formula  space group  theory  remark  E_form [eV per atom]
Mo3TaC2N2  R-3m  PET-OMat-S (machine-learned potential)  -  -0.20
ZnGeSe3  R-3  revTPSS  doubtful: it includes the strain energy of another functional's geometry  -0.26
W2Ir3Co3  P-6m2  PET-OMat-S (machine-learned potential)  -  -0.23
Fe4Sb5O13  P-1  mBEEF  not the ground state; doubtful: it includes the strain energy of another functional's geometry  -1.47